DFT results

rev-vdW-DF2 predicts that MoO₂Cl₂ adsorbed on bare W-terminated WC(0001) (coverage 1.14 per nm², intact) (remark: partly dissociated, with a bond stretched by over 18%; at best metastable, as a reacted form is lower in r2SCAN+rVV10) has a shortest Mo(adsorbate)-W(surface) bond length of 2.71 angstrom.